Compound, Space group, Theory, Remark, Formation energy [eV/atom]
Ta4TiCrFe2, P4/mmm, PBEsol, -, -0.13
LaCrRh6, P4/mmm, PBEsol, -, -0.18
SrZrSbAsO8, Cm, r2SCAN, -, -2.29
InCuSn8, C222, PET-OMat-S (machine-learned potential), -, 0.05
Ba2PtNiO6, Fm-3m, LDA, doubtful: it includes the strain energy of another functional's geometry, -1.83
Ba2Os2O7, Fd-3m, MS0, doubtful: it includes the strain energy of another functional's geometry, -1.61
NbVO5, P4/nmm, PBEsol, -, -2.56
TaPt6Pb, Amm2, r2SCAN+SOC, doubtful: it includes the strain energy of another functional's geometry, -0.36